Computed values

CuMgO2 in P4mm
functional: DFT-LDA
remark: doubtful: it includes the strain energy of another functional's geometry
formation energy: -1.59 eV per atom

SnTe2Zn in P4/mmm
functional: rSCAN
remark: doubtful: it includes the strain energy of another functional's geometry
formation energy: 0.19 eV per atom

TiSi3O8 in C2
functional: WC
remark: doubtful: it includes the strain energy of another functional's geometry
formation energy: -2.89 eV per atom

C2SiTa2V in I4mm
functional: MACE-MPA-0 (machine-learned potential)
formation energy: -0.33 eV per atom

O4RuW in Cmmm
functional: r²SCAN
remark: doubtful: it includes the strain energy of another functional's geometry
formation energy: -1.68 eV per atom

Pt4S2Se3Te3 in P3m1
functional: DFT-LDA
remark: doubtful: it includes the strain energy of another functional's geometry
formation energy: -0.36 eV per atom

AlAuGe2Sc2 in Pmm2
functional: GGA-PBEsol
formation energy: -0.61 eV per atom

CoAl in Pmm2, started as Pm
functional: r²SCAN
remark: doubtful: it includes the strain energy of another functional's geometry
formation energy: -0.29 eV per atom
observed: CoAl (ξ): formation enthalpy -110 kJ/mol

BNi6Si2 in P-62m
functional: r²SCAN
remark: doubtful: it includes the strain energy of another functional's geometry
formation energy: -0.47 eV per atom

La2Y2Si3 in P-6m2
functional: DFT-LDA
formation energy: -0.34 eV per atom

S7Se3Sn5 in P3m1, P3m1-ordered, unlike-pair fraction 30%
functional: PBE+D3(BJ)
formation energy: -0.49 eV per atom

Ag3Zn3Ga2 in Amm2
functional: rev-vdW-DF2
remark: doubtful: it includes the strain energy of another functional's geometry
formation energy: 0.01 eV per atom

Al7P3Sb4 in Imm2
functional: PBEsol+D3(BJ)
formation energy: -0.18 eV per atom

Se4TaW in P-3m1
functional: DFT-LDA
formation energy: -0.66 eV per atom

AsBaCdF in P4/nmm
functional: GGA-PBEsol
formation energy: -1.86 eV per atom

Ba3O9Sn2Ta in P4/mmm
functional: LAK
remark: doubtful: it includes the strain energy of another functional's geometry
formation energy: -2.76 eV per atom

Au3Hf in R-3m
functional: DFT-LDA
remark: doubtful: it includes the strain energy of another functional's geometry
formation energy: -0.37 eV per atom

Ga5PAsSb3 in R3m
functional: GGA-PBE
remark: doubtful: it includes the strain energy of another functional's geometry
formation energy: -0.19 eV per atom

Bi2Sb2Se3Te3 in Cm
functional: DFT-LDA
remark: doubtful: it includes the strain energy of another functional's geometry
formation energy: -0.23 eV per atom

Pb5C4Ge in R3m
functional: DFT-LDA
formation energy: 1.33 eV per atom

O2Tc in P4_2/mnm
functional: GGA-PBEsol
formation energy: -1.52 eV per atom
observed: O2Tc (P21/c): formation enthalpy -103.5 kcal/mol, or -1.496 eV/atom (298 K)

CaO6Pb2Sr in P4/mmm
functional: MACE-MPA-0 (machine-learned potential)
formation energy: -1.69 eV per atom

CoGa8Rh2Y3 in Immm
functional: GGA-PBE
formation energy: -0.63 eV per atom

Co2GeSi in P4/mmm
functional: GGA-PBE
formation energy: -0.18 eV per atom

Fe7Pt in Im-3m
functional: MACE-MPA-0 (machine-learned potential)
formation energy: -0.02 eV per atom

Au2BrCl in P3m1
functional: GGA-PBEsol
formation energy: 0.11 eV per atom

Ge2SbGaTe5 in P3m1
functional: DFT-LDA
formation energy: -0.14 eV per atom

HgLi5 in P-6m2
functional: GGA-PBEsol
formation energy: -0.10 eV per atom

Sn4S7Se in P3m1
functional: PBE+D3(BJ)
formation energy: -0.50 eV per atom

Fe3IrNiPt in P4mm
functional: GGA-PBEsol
remark: not the ground state
formation energy: 0.04 eV per atom

AlAs5In4 in R3m
functional: DFT-LDA
formation energy: -0.27 eV per atom

Cu2La2O6Pb in I4/mmm
functional: PBE+D3
formation energy: -1.97 eV per atom